DFT results

* Al diffusion along the coincident-site Rh(111)/SiO2(0001) heterointerface (O-terminated α-quartz SiO2), periodic interface cell with 13:4 surface cells, 13.9° between the lattices, SiO2 strain -1.5% × -1.5%: GGA-PBEsol (remark: the same calculation in r2SCAN missed its lab check; an idealized interface; metastable, as the host can rebuild around the defect) interstitial or interstitialcy Al defect energy, with the most stable Al state there as zero 0.96 eV